{"compound": "IrSi", "space_group": "Pnma", "system": "free-standing (101) slab, 1.66 nm thick,, slab of 24 atomic planes cleaved to leave Ir 0.21 Å above the underlying Si plane on each face, conduction along [10-1] at 300 K", "method": "PBEsol on rescaled r2SCAN geometries", "remark": "not checked against measurements; functionals differ widely on its moments", "width-normalised Sharvin conductance GSh/W [G₀/nm]": 4.95, "ballistic Landauer conductance per cross-sectional area G/A [×10¹⁵ S/m²]": 0.231, "specific ballistic conductance (G/A) divided by its bulk value": 0.852, "electrical conductivity normalized to the bulk value for the same constant relaxation time": 0.677}
{"compound": "SiH4 on the Si-terminated CoSi2(111) surface bearing 3.4 acetylacetonate ligands per nm²", "system": "1.49 nm² cell, acac: acetylacetonate", "method": "RPBE//rev-vdW-DF2", "remark": "the same calculation in rev-vdW-DF2 missed its lab check on clean surfaces; the surface itself rearranges; the layer rearranges into a lower form than its reference; the layer has a lower arrangement that the search missed; the clean surface's cell may differ in width", "adsorption energy relative to that on the clean surface (positive = destabilized) [eV]": 0.00}
{"compound": "ZnGaInO4", "system": "O PKA, layered, Ga/Zn ordering, b < a < c, PKA with 2 Ga and 2 Zn nearest neighbours, 182 atoms, 0 K, fired about 3° off the backward direction of one bond, 62° from the closest bond, 102° from [001], track passing 1.0 Å from the O atom 4.2 Å ahead", "method": "r2SCAN molecular dynamics", "remark": "this method missed its lab check in oxides; may be off, as a trajectory didn't conserve energy well; may depend on the k-points and the cell's size; from the kinematics of one head-on collision with a free atom", "minimum incident Xe ion energy to transfer the threshold displacement energy (any surviving defect) [eV]": 38.7, "E_min of electrons to transfer Ed (any surviving defect) [keV]": 99.7}
{"compound": "hexafluorobutadiene adsorbed on bare monoclinic HfO2(001)", "system": "molecular adsorbate, areal density 0.95 nm⁻²", "method": "r2SCAN+rVV10", "remark": "the surface is metastable, as it has a lower form; at best metastable, as a reacted form is lower in r2SCAN+rVV10; a bond of the surface opens", "shortest interfacial F-Hf bond, adsorbate F to substrate Hf [Å]": 2.35, "shortest interfacial C-Hf bond, adsorbate C to substrate Hf [Å]": 2.36, "shortest interfacial C-O bond, adsorbate C to substrate O [Å]": 1.33, "largest change in C–C bond distance upon adsorption [Å]": 0.173, "largest change in carbon-fluorine bond length on adsorption [Å]": 0.166}
{"compound": "amorphous In-Ga-Zn oxide (In:Ga:Zn = 4:1:1)", "system": "Ga atom (bonded to 4 O; 3.36 Å from the defect) at an O vacancy holding two H (charge +2; as one H on metal and a hydroxyl; the missing O was bonded to 3 In and 1 Zn; nearest metals In at 2.1 Å, In at 2.3 Å, Zn at 2.3 Å, In at 2.6 Å and Ga at 3.3 Å)", "method": "LAK on r2SCAN geometries", "remark": "such values missed their lab check; a learned potential made the glass; the sign means little, as η is near 1", "NQCC C_Q for Ga-71 [MHz]": 17.3}
{"compound": "α-quartz SiO2", "space_group": "P3221", "system": "B on Si's site next to P on Si's site, net spin 1 μB at charge +1 and 0 μB at charge 0, in a metastable form at charge 0", "method": "DFT (r2SCAN)", "generalized coordinate change ΔQ, charge states +1/0 [amu^½ Å]": 1.74, "largest shift in atomic position between the relaxed +1 and 0 charge states [Å]": 0.18}
{"compound": "adsorbate-free Rh (111) facet", "system": "W atom (bonded to 5 Cl, and to 3 Rh of the surface) of intact adsorbed WCl5, θ = 1.01 nm⁻²", "method": "r2SCAN ΔSCF on r2SCAN+rVV10 geometries", "remark": "not checked against measurements; includes a rearrangement of the slab; may be in another magnetic state; at best metastable, as a reacted form is lower; less sure for a transition metal in a compound", "W 4f7/2 BE shift from W with 6 bonded F neighbors in WF6 vapor (WF of the adsorbate-free surface added) [eV]": -8.53, "W 4f7/2 binding-energy shift excluding final-state relaxation, with the pre-adsorption surface work function added (reference: W bonded to 6 F in gas-phase WF6) [eV]": -3.75, "final-state (FS) term of the W 4f7/2 CLS (ref. W bound to 6 F in WF6 gas, adsorbate-free surface WF added) [eV]": -4.78}
{"compound": "amorphous mixed oxide of indium, gallium and zinc in the atomic proportions 1:4:1", "system": "In atom (bonded to 6 O; 3.82 Å from the defect) at an O vacancy (charge 0; the missing O was bonded to 1 In, 1 Ga and 2 Zn; nearest metals Zn at 1.7 Å, In at 1.7 Å, Zn at 1.8 Å, Ga at 2.4 Å and Ga at 3.6 Å)", "method": "HSE06 on r2SCAN geometries", "remark": "such values missed their lab check, which had only other elements; a learned potential made the glass", "¹¹⁵In NQCC (C_Q) [MHz]": 288}
{"compound": "(001)-oriented polar orthorhombic Hf0.5Zr0.5O2 (space group Pca2_1) between short-circuited (110)-oriented molybdenum electrodes", "system": "film of 8 cation layers, cation-ordered alloy, lattice-matched bcc Mo, sharp interfaces and one domain, cubic fluorite as the P = 0 reference, first metal plane of the top electrode made of Al, P down, away from the top interface", "method": "TASK on r2SCAN+rVV10 geometries", "remark": "not checked against measurements; an electrode reconstructed", "E⊥ in the film (normal to the film plane, negative if opposing P) [MV/cm]": 1.1}
{"compound": "bare Si0.5Ge0.5(100), with buckled dimers (p(2×2))", "system": "F atom (in F3S; bonded to S; F-S 1.60 Å) of reacted SF6 (split into F3S (on Ge), F (on Ge) and 2 × F (on Si)), coverage 0.82 per nm²", "method": "r2SCAN+rVV10", "remark": "one random arrangement of the alloy; other products may be lower", "perpendicular height above the outermost heavy atom of the adsorbate-free substrate [Å]": 1.2}
{"compound": "amorphous Ga-Zn oxide (Ga:Zn = 5:1)", "system": "O atom (bonded to 3 Ga; 3.11 Å from the defect) at interstitial H (charge +1; as a hydroxyl; nearest metals Ga at 2.4 Å, Ga at 2.5 Å, Ga at 2.9 Å, Ga at 3.0 Å and Ga at 3.0 Å)", "method": "DFT (r2SCAN)", "remark": "such values missed their lab check; a learned potential made the glass", "¹⁷O quadrupole coupling constant (C_Q) [MHz]": 4.76, "electric-field-gradient (EFG) asymmetry η": 0.80}
{"compound": "AlN", "system": "Ru(Al), net charge: -2, number of unpaired electrons: 3", "method": "DFT-PBEsol", "smallest eigenvalue of the on-site force-constant matrix of Ru [eV/Å²]": 7.0, "middle eigenvalue of the on-site force-constant matrix of Ru [eV/Å²]": 7.0, "Ru self-force constant along the stiffest principal axis [eV/Å²]": 12.8}
{"compound": "3C-SiC", "system": "C(Si)–H(i) center, 3C polytype, charge 0, C3v symmetry, local vibrational mode: the 4th highest of 5, mostly of atoms other than the defect's H and C, in a phonon gap", "method": "DFT (r2SCAN)", "remark": "its lab check passed, but had no case like this", "harmonic frequency [cm⁻¹]": 700}
{"compound": "hydroxylated bixbyite In2O3(111), with 3.4 bridging OH per nm²", "system": "reaction O-GaCl2* + H2O → O-GaCl(OH)* + HCl (co-reactant's ligand exchange; following O-H* + GaCl3 → O-GaCl2* + HCl; the grafted Ga is bonded to one O and one OH of the surface), 1.78 nm² cell", "method": "rev-vdW-DF2//r2SCAN+rVV10", "remark": "not checked against measurements", "adsorption energy before reaction, E(adsorbed) − E(separated) [eV]": -0.95, "E(separated products) − E(separated reactants) [eV]": 0.59, "energy of reaction from isolated reactants to adsorbed products, before any product desorbs [eV]": 0.17, "ΔE_des of the gaseous product [eV]": 0.43}
{"compound": "Ru at the coincidence interface of Mo(110) with Ta-terminated WC-type TaN(0001)", "system": "one solute atom per 1.05 nm², matched at 15:14 surface cells, rotated by 0.4°, TaN strained by 1.4% and -0.7%", "method": "DFT-PBEsol", "remark": "the same calculation in r2SCAN missed its lab check; an idealized interface, with no sites tried inside the TaN", "Rice-Wang strengthening energy per solute atom (positive = strengthening, negative = embrittling), solute remaining on the Mo surface [eV]": 0.02}
{"compound": "Ti5Si3", "space_group": "P6_3/mcm", "system": "V_Si–C complex, C coordinated by 6 Ti, vacancy formation energy included, referenced to diamond and elemental Si", "method": "r2SCAN+rVV10 on rescaled r2SCAN geometries", "remark": "not checked against measurements", "solution energy without ZPE correction [eV]": 1.86}